crystal & symmetry & case & method & result \\
\hline
Ba3 Pb5 S8 & R3m, #160 & start: r²SCAN & GW (G₀W₀@r²SCAN) & theoretical VBM–CBM gap 2.27 eV \\
K2 O6 Re1 Sc1 & Fm-3m, #225 & - & r2SCAN & volume per atom 12.7 Å³/atom \\
Ag1 Br6 In2 Sb1 & Fm-3m, #225 & - & r²SCAN+rVV10 & effective mass of electrons 0.29 m0 \\
RbK2Cu3P2 & R-3m & - & HSE06 & theoretical VBM–CBM gap 2.08 eV \\